| Crystal | Space group | Method | Result |
|---|---|---|---|
| cubic ordered Mg0.75Zn0.25O | Pm-3m | HSE06 hybrid DFT | N_v*K* (electrons, HSE06) 1; effective mass m* of electrons along the axis of smallest mass from the HSE06 hybrid functional 0.31 m_0; largest principal electron effective mass (HSE06) 0.31 m_0; assured N_v*K* for electrons (HSE06) 1; assured HSE06 electron DOS effective mass 0.30 m_0; smallest HSE06 direct gap between the first and second conduction bands near the band edge (up to 5 eV) 3.91 eV |
| orthorhombic Mg2ZnO3 | Cmc21 | HSE06 hybrid DFT | N_v*K* (electrons, HSE06) 1; effective mass m* of electrons along the axis of smallest mass from the HSE06 hybrid functional 0.35 m_0; largest principal electron effective mass (HSE06) 0.35 m_0; assured N_v*K* for electrons (HSE06) 1; assured HSE06 electron DOS effective mass 0.35 m_0; smallest HSE06 direct gap between the first and second conduction bands near the band edge (up to 5 eV) 4.57 eV |
| monoclinic Ga2O3 | - | HSE06 hybrid DFT | N_v*K* (electrons, HSE06) 1; effective mass m* of electrons along the axis of smallest mass from the HSE06 hybrid functional 0.27 m_0; largest principal electron effective mass (HSE06) 0.28 m_0; assured N_v*K* for electrons (HSE06) 1; assured HSE06 electron DOS effective mass 0.27 m_0; smallest HSE06 direct gap between the first and second conduction bands near the band edge (up to 5 eV) 3.39 eV |
| normal spinel Mg2SnO4 | Fd-3m | HSE06 hybrid DFT | N_v*K* (electrons, HSE06) 1; effective mass m* of electrons along the axis of smallest mass from the HSE06 hybrid functional 0.33 m_0; largest principal electron effective mass (HSE06) 0.33 m_0; minimum vertical separation between the two lowest conduction bands near the CBM (HSE06) 2.22 eV; assured N_v*K* for electrons (HSE06) 1; assured HSE06 electron DOS effective mass 0.32 m_0 |
| trigonal GaGeO3 | P-31m | HSE06 hybrid DFT | N_v*K* (electrons, HSE06) 1; effective mass m* of electrons along the axis of smallest mass from the HSE06 hybrid functional 0.24 m_0; largest principal electron effective mass (HSE06) 0.34 m_0; assured N_v*K* for electrons (HSE06) 1; assured HSE06 electron DOS effective mass 0.30 m_0; smallest HSE06 direct gap between the first and second conduction bands near the band edge (up to 5 eV) 3.19 eV |
| orthorhombic ZnTa2O6 | Pbcn | HSE06 hybrid DFT | N_v*K* (electrons, HSE06) 2.7; effective mass m* of electrons along the axis of smallest mass from the HSE06 hybrid functional 0.89 m_0; minimum vertical separation between the two lowest conduction bands near the CBM (HSE06) 0.00 eV; assured N_v*K* for electrons (HSE06) 2.7; assured HSE06 electron DOS effective mass 3.73 m_0; smallest HSE06 direct gap between the first and second conduction bands near the band edge (up to 5 eV) 0.00 eV |